compound, system, method, remark, result
cyclo[CH2CH2CH2CH2CH] adsorbed on Rh(100), -, optB88-vdW//rev-vdW-DF2, "the same calculation in rev-vdW-DF2 missed its lab check; some starts fell apart, so it may be short-lived", E_form using CH4 gas and H2 gas as references 3.19 eV
W(CH3) adsorbed on Si-terminated tetragonal WSi2(112) precovered with 4.8 CH per nm², 1.24 nm² cell, optB88-vdW//rev-vdW-DF2, the same calculation in rev-vdW-DF2 missed its lab check on clean surfaces; the surface itself rearranges, "formation energy, ΔE_form, using solid W, CH4 gas and H2 gas as references 0.81 eV; adsorption energy difference from the bare surface (positive if weaker) -0.14 eV"
near-interface V_Ga at Al2O3/Ga-terminated GaAs(001), "0.1 Å into the GaAs from interface 1, the upper cation-terminated (001) face of GaAs against Al2O3, at a site bonded to 2 As + 3 O, Fermi level at the VBM of GaAs, against α-Ga", HSE, one site in one model; includes a wider rearrangement of the stack; the defect moves or rebonds away from this site; not converged with the cell's size; a hybrid's energy for a metal is a doubtful reference; not checked against measurements, E_f (q = +1) 2.59 eV
CH adsorbed on Ir(111) precovered with 9.7 O per nm², 1.03 nm² cell, r2SCAN+rVV10//rev-vdW-DF2, "the same calculation in rev-vdW-DF2 missed its lab check on clean surfaces; the layer rearranges into a higher form than its reference, and a lower one may exist; the search may have missed a lower arrangement of the layer", E_form using CH4 gas and H2 gas as references 1.51 eV; adsorption energy difference from the bare surface (positive if weaker) 1.09 eV
interstitial H near the interface of SiO2 on 4H-SiC(11-20), "6.8 Å into the 4H-SiC from interface 1, bonded to 1 C + 1 Si at charge +1, bonded to 4 Si at charge -1, Fermi level at the VBM of 4H-SiC, against H2 molecules", HSE, one site in one model; its depth differs with its charge; not checked against measurements, E_f (q = -1) 4.23 eV
Al(CH3)2 adsorbed on Al/Ir-terminated IrAl(110) precovered with 7.8 CH3 per nm², 1.02 nm² cell, RPBE//rev-vdW-DF2, the same calculation in rev-vdW-DF2 missed its lab check on clean surfaces; an adsorbed state may be short-lived, "formation energy, ΔE_form, using solid Al, CH4 gas and H2 gas as references 2.50 eV; adsorption energy difference from the bare surface (positive if weaker) 2.24 eV"
HCOO on the (110) surface of molybdenum precovered with 2.9 (CH3)3CN species per nm², supercell area of 1.75 nm², optB88-vdW//rev-vdW-DF2, the same calculation in rev-vdW-DF2 missed its lab check on clean surfaces, E_f [H2O(g)/CH4(g)/H2(g) reference] -0.12 eV
interstitial H near the interface of HfO2 on Ga-terminated GaAs(001), "2.5 Å into the GaAs from interface 2, the lower cation-terminated (001) face of GaAs against HfO2, bonded to 1 As at charge +1, bonded to 1 Ga at charge -1, Fermi level at the VBM of GaAs, against H2 molecules", HSE, one site in one model; not checked against measurements, E_f (q = +1) 0.59 eV; E_f (q = 0) 1.79 eV; E_f (q = -1) 2.04 eV
Ru(cyclo[CH2CHCHCHCHCH]) adsorbed on Al/Ru-terminated RuAl(110), -, rev-vdW-DF2, "this method missed its lab check; an adsorbate's ring lies on the surface, and has nearly left its metal", "formation energy, ΔE_form, using solid Ru, CH4 gas and H2 gas as references 5.75 eV"
self-trapped holes (a peroxide at charge +2) in amorphous Ga-Zn oxide (Ga:Zn = 1:1), "on atoms within a few Å of an O site at the top of the valence band, originally bonded to Ga at 1.99 Å, Zn at 2.00 Å, Zn at 2.04 Å, Ga at 2.05 Å, Fermi level at the conduction band minimum, against the perfect film", HSE, "a learned potential made the glass; not checked against measurements, and a related check on crystals missed; one site in one model", E_f (q = +2) 4.00 eV
SiH2N(CH3)2 adsorbed on the (110) facet of tetragonal-phase MoSi2 terminated by molybdenum and silicon, -, RPBE//rev-vdW-DF2, the same calculation in rev-vdW-DF2 missed its lab check, "E_form using CH4, NH3, SiH4 and H2 gases as references 1.64 eV"
cyclo[CCCCHCH] adsorbed on Si/Ti-terminated Ti5Si3(0001), -, optB88-vdW//rev-vdW-DF2, the same calculation in rev-vdW-DF2 missed its lab check; the program warned about an electronic state, E_form using CH4 gas and H2 gas as references 4.35 eV